1. AlAu4MgSc2 [R-3m, No. 166], In dopant on a Mg site, site fraction 1/4: HSE06 (remark: doubtful: it includes the strain energy of another functional's geometry) ΔE_sub 0.3 eV
2. As4Mg2SiSn [I-4, No. 82], Ga dopant on a Mg site (site 2 of 2), site fraction 1/10: mBEEF (remark: doubtful: it includes the strain energy of another functional's geometry) ΔE_sub 1.9 eV
3. BaI2O6 [C2/c, No. 15], S dopant on an O site (site 3 of 3), site fraction 1/24: MACE-MPA-0 (machine-learned potential) ΔE_sub 2.8 eV
4. Bi2O4Sr [C2/m, No. 12], Pd dopant on a Bi site (site 2 of 2), site fraction 1/8: SCAN (remark: doubtful: it includes the strain energy of another functional's geometry) ΔE_sub 2.3 eV
5. Al2Ga3P4Sb [Cm, No. 8], Sn dopant on an Al site (next to 4 P), site fraction 1/6: PET-OMat-S (machine-learned potential) ΔE_sub 1.5 eV
6. ordered BeSe0.25Te0.75 [P-4m2, No. 115], S dopant on a Te site (site 1 of 2), site fraction 1/24: r2SCAN+rVV10 (remark: doubtful: it includes the strain energy of another functional's geometry) ΔE_sub -1.2 eV
7. B20 cobalt monosilicide, W dopant on a Co site, site fraction 1/16: SevenNet-l3i5 (machine-learned potential) ΔE_sub 1.7 eV
8. As2Ba2Ca2O [I4/mmm, No. 139], Ge dopant on an As site, site fraction 1/10: optB88-vdW (remark: doubtful: it includes the strain energy of another functional's geometry) ΔE_sub 2.3 eV
9. SiGe [R3], Al substituting for Ge (next to 2 Ge and 2 Si), 1 in 16: MACE-MPA-0 (machine-learned potential) ΔE_sub 0.1 eV
10. BaCaRu2O8 [P-1], Cl substituting for O (4-fold site), 1 in 24: SevenNet-0 (machine-learned potential) ΔE_sub 0.4 eV
11. Al2Mo4TaW [R-3m, No. 166], Zr dopant on a Ta site, site fraction 1/4: r2SCAN+SOC ΔE_sub 0.6 eV
12. ordered ZnS0.25Se0.75 [P-43m, No. 215], Sb dopant on a S site, site fraction 1/4: PBEsol ΔE_sub 2.8 eV